Computed values

Within HSE, Zr2Si (P-62m) is found to have a density of states within about 0.4 eV of the Fermi energy of 0.474 states/eV per atom, a G_Hill of 84.78 GPa, a VRH-averaged elastic modulus E of 210.6 GPa, a second-order elastic constant C11 of 252.6 GPa, a second-order elastic constant C12 of 78.07 GPa and a second-order elastic constant C13 of 92.29 GPa.